Computed values

freestanding (110)-oriented tetragonal Hf0.5Zr0.5O2 (P42/nmc) thin film with a thickness of 6 cation layers, indexed on a 3.6 × 3.6 × 5.2 Å cell, Hf and Zr in alternate planes, at +1.5% biaxial strain, bare, held to its symmetry by HSE06 on r2SCAN+rVV10 geometries (remark: this method missed its lab check; keeps its phase only while its symmetry is held; the k-mesh can miss a band edge) → ionisation energy from the bulk band edge (mean of both faces) 8.72 eV
freestanding (110)-oriented tetragonal HfO2 (P42/nmc) thin film with a thickness of 6 cation layers, orientation given for a 3.6 × 3.6 × 5.2 Å bulk cell, 1 × 2 nitrogen atoms replacing 1 × 3 oxygen atoms per 26 Å² cell on each face by HSE06 on r2SCAN+rVV10 geometries (remark: not checked against measurements; it may have no barrier to the lower form; only metastable; the k-mesh can miss a band edge) → ionisation energy (mean of both faces) 7.56 eV, depth of the conduction band minimum below the vacuum level, averaged over both faces 3.34 eV, theoretical band gap (counting any surface states) 4.22 eV
freestanding (110)-oriented tetragonal ZrO2 (P42/nmc) thin film with a thickness of 6 cation layers, hkl in the 3.6 × 3.6 × 5.2 Å cell setting, 1 H2O/26 Å² adsorbed on each face by r2SCAN+rVV10 (remark: not checked against measurements; it may have no barrier to the lower form; sensitive to the arrangement of H; only metastable; the k-mesh can miss a band edge) → ionisation energy I measured to the upper of the slab's two vacuum levels 6.84 eV, ionisation energy on the lower-vacuum-level side 6.75 eV, electron affinity referenced to the higher of the slab's two vacuum levels 2.59 eV, electron affinity (EA) on the lower-vacuum-level side 2.50 eV, theoretical band gap (counting any surface states) 4.25 eV